perovskite SrIrO₃ was studied in r2SCAN, where its volume per atom equals 12.3 Å^3/atom.

Within r2SCAN, cubic NiPd₇ (space group Fm3̄m, #225) is found to have a net magnetic moment μ of 0.43 μB/atom.

CaTi2Te5 (space group C2/m) was studied in r2SCAN, where its net magnetic moment μ equals 0.00 μB/atom.

Within r2SCAN+DMFT at 600 K with a fixed double counting, orthorhombic Co₂NiAs (space group Cmcm, #63) (double counting: fixed, bands: r2scan, kelvin: 600) is found to have a relative DMFT spectral weight of the magnetic ions at the poorer gap edge (taken as 0 for no gap or a gap set by a wide band) of 0.00 %.

orthorhombic YTiF₇ (space group Pmmn, #59) was studied in r2SCAN+rVV10, where its B_0 equals 53 GPa.

Ru2AgP3 (space group Pm) was studied in r2SCAN+rVV10, where its mass density equals 7.54 g/cc, its decomposition energy (negative if stable) equals 69 meV/atom, its cohesive energy (E_coh) equals 5.03 eV atom⁻¹ and its DOS(E_F) equals 0.19 per eV per atom.

Within diffusion Monte Carlo on cohesion (with LDA's fixed nodes, against r2SCAN+rVV10), monoclinic Sr₃C₄Te (space group C2/m, #12) is found to have a cohesive energy correction ΔE_coh from diffusion quantum Monte Carlo of -0.15 eV atom⁻¹.

tetragonal Ba₂Mn₂O₅ (space group I4₁/amd, #141) was studied in r2SCAN, where its mass density equals 5.27 g/cc and its cohesive energy (E_coh) equals 5.22 eV atom⁻¹.

As measured, CuGa2O4 (amorphous) has an optical gap of 3.59 eV (film, as-deposited by RF sputtering, not crystallized, Tauc plot). tetragonal CuGa₂O₄ (space group I4₁/amd, #141) (double counting: following, bands: r2scan, kelvin: 600) was studied in r2SCAN+DMFT at 600 K, paramagnetic, where its PM-phase electronic gap within DMFT equals 3.8 eV, its max. long-lived local moment m_z (DMFT, PM phase) equals 0.90 μ_B and its largest single-axis instantaneous local moment from dynamical mean-field theory equals 0.97 μ_B.

Within r2SCAN+U, orthorhombic Sr₂ZnCoO₄ (space group Pmc2₁, #26) is found to have a mass density of 5.49 g/cc and a decomposition energy (negative if stable) of -1 meV/atom.

Within r2SCAN+rVV10, Ag2TiNbS4 (space group P3) is found to have a mass density of 5.42 g/cc, a decomposition energy (negative if stable) of 10 meV/atom, a cohesive energy (E_coh) of 4.82 eV atom⁻¹ and a DOS(E_F) of 0.18 per eV per atom.

Within r2SCAN, monoclinic ZrTi₃CrMn₃Fe₄ (space group Pm, #6) is found to have a mass density of 6.64 g/cc, a cohesive energy (E_coh) of 4.43 eV atom⁻¹ and a DOS(E_F) of 0.607 per eV per atom.

Within r2SCAN, hexagonal AlNbO₃ (space group P6̄m2, #187) is found to have a mass density of 5.50 g/cc, a decomposition energy (negative if stable) of 0 meV/atom and a cohesive energy (E_coh) of 6.66 eV atom⁻¹.

Within r2SCAN, tetragonal SrSe₂ (space group I4/mcm, #140) is found to have a mass density of 4.88 g/cc and a cohesive energy (E_coh) of 3.85 eV atom⁻¹.

Sr2MnO3 (space group Pmn21) was studied in r2SCAN, where its volume per atom equals 15.6 Å^3/atom.

Within r2SCAN+rVV10, triclinic FeBSe₃ (space group P1̄, #2) is found to have a calculated energy gap of 0.65 eV.